{"formula": "alpha-quartz GeO2", "sg": "P3121", "case": "As on O's site", "xc": "HSE06", "nearest-neighbour As–O distance, charge state +5 [angstrom]": 1.88, "off-center distance of the As dopant, charge state +5 [angstrom]": 1.80, "nearest-neighbour As–O distance, charge state +4 [angstrom]": 1.88, "off-center distance of the As dopant, charge state +4 [angstrom]": 1.86, "nearest-neighbour As–O distance, charge state +3 [angstrom]": 1.71, "off-center distance of the As dopant, charge state +3 [angstrom]": 1.72}
{"formula": "zircon (ZrSiO₄)", "case": "silicon-site arsenic", "xc": "DD-RSH-CAM", "nearest-neighbour As–O distance, charge state +1 [angstrom]": 1.66, "off-center distance of the As dopant, charge state +1 [angstrom]": 0.00, "nearest-neighbour As–O distance, charge state -1 [angstrom]": 1.79, "off-center distance of the As dopant, charge state -1 [angstrom]": 0.38}
{"formula": "m-ZrO₂", "case": "arsenic in an interstitial position", "xc": "DD-RSH-CAM", "nearest-neighbour As–O distance, charge state +5 [angstrom]": 1.73, "nearest-neighbour As–O distance, charge state +3 [angstrom]": 1.72, "nearest-neighbour As–O distance, charge state +1 [angstrom]": 2.03, "nearest-neighbour As–O distance, charge state -1 [angstrom]": 1.88, "nearest-neighbour As–Zr distance, charge state -3 [angstrom]": 2.52}
{"formula": "rhombohedral BaTiO₃", "sg": "R3m, No. 160", "case": "barium-site arsenic", "xc": "r2SCAN", "nearest-neighbour As–O distance, charge state +3 [angstrom]": 1.77, "off-center distance of the As dopant, charge state +3 [angstrom]": 1.42, "nearest-neighbour As–O distance, charge state +1 [angstrom]": 1.84, "off-center distance of the As dopant, charge state +1 [angstrom]": 1.00}
{"formula": "rock salt MgO", "case": "arsenic in an interstitial position", "xc": "DD-RSH-CAM", "remark": "the guest may have taken a host atom's site; this charge state isn't settled", "nearest-neighbour As–O distance, charge state +5 [angstrom]": 1.76, "nearest-neighbour As–Mg distance, charge state -3 [angstrom]": 2.32}
{"formula": "bromellite (BeO)", "case": "oxygen-site arsenic", "xc": "DD-RSH-CAM", "nearest-neighbour As–O distance, charge state +5 [angstrom]": 1.74, "off-center distance of the As dopant, charge state +5 [angstrom]": 1.27, "nearest-neighbour As–Be distance, charge state +2 [angstrom]": 2.20, "off-center distance of the As dopant, charge state +2 [angstrom]": 0.17, "nearest-neighbour As–Be distance, charge state +1 [angstrom]": 2.03, "off-center distance of the As dopant, charge state +1 [angstrom]": 0.07}
{"formula": "polar orthorhombic HfO₂", "sg": "Pca2₁, No. 29", "case": "arsenic in an interstitial position", "xc": "r2SCAN", "nearest-neighbour As–O distance, charge state +5 [angstrom]": 1.81, "nearest-neighbour As–O distance, charge state +3 [angstrom]": 1.73, "nearest-neighbour As–O distance, charge state +1 [angstrom]": 1.84, "nearest-neighbour As–O distance, charge state -1 [angstrom]": 1.87}
{"formula": "beta-Ga₂O₃", "case": "oxygen-site arsenic, on the 4i site with 3 Ga neighbours at a mean 1.87 Å", "xc": "DD-RSH-CAM", "nearest-neighbour As–O distance, charge state +5 [angstrom]": 1.77, "off-center distance of the As dopant, charge state +5 [angstrom]": 1.56, "nearest-neighbour As–O distance, charge state +1 [angstrom]": 1.88, "off-center distance of the As dopant, charge state +1 [angstrom]": 0.48, "nearest-neighbour As–Ga distance, charge state -1 [angstrom]": 2.24, "off-center distance of the As dopant, charge state -1 [angstrom]": 0.61}
{"formula": "ceria (CeO2)", "sg": "Fm-3m", "case": "As on O's site", "xc": "r2SCAN", "nearest-neighbour As–O distance, charge state +1 [angstrom]": 1.84, "off-center distance of the As dopant, charge state +1 [angstrom]": 0.37}
{"formula": "cubic Sc2O3", "sg": "Ia-3", "case": "As on O's site", "xc": "DD-RSH-CAM", "nearest-neighbour As–O distance, charge state +1 [angstrom]": 1.86, "off-center distance of the As dopant, charge state +1 [angstrom]": 0.90, "nearest-neighbour As–Sc distance, charge state -1 [angstrom]": 2.37, "off-center distance of the As dopant, charge state -1 [angstrom]": 0.54}
{"formula": "Pb₂ZrTiO₆", "sg": "R3m, No. 160", "case": "arsenic in an interstitial position", "xc": "DD-RSH-CAM", "nearest-neighbour As–O distance, charge state +5 [angstrom]": 1.77, "nearest-neighbour As–O distance, charge state +3 [angstrom]": 1.75, "nearest-neighbour As–O distance, charge state +2 [angstrom]": 1.79}
{"formula": "ferroelectric LiTaO3", "sg": "R3c", "case": "As on O's site", "xc": "r2SCAN", "nearest-neighbour As–O distance, charge state +3 [angstrom]": 1.79, "off-center distance of the As dopant, charge state +3 [angstrom]": 1.27, "nearest-neighbour As–O distance, charge state +1 [angstrom]": 1.97, "off-center distance of the As dopant, charge state +1 [angstrom]": 0.74, "nearest-neighbour As–Li distance, charge state -1 [angstrom]": 2.27, "off-center distance of the As dopant, charge state -1 [angstrom]": 0.62}
{"formula": "ZnInGaO₄", "sg": "R3m, No. 160", "case": "gallium-site arsenic", "xc": "HSE06", "remark": "this charge state isn't settled", "nearest-neighbour As–O distance, charge state +2 [angstrom]": 1.75, "off-center distance of the As dopant, charge state +2 [angstrom]": 0.01, "nearest-neighbour As–O distance, charge state 0 [angstrom]": 1.98, "off-center distance of the As dopant, charge state 0 [angstrom]": 0.04}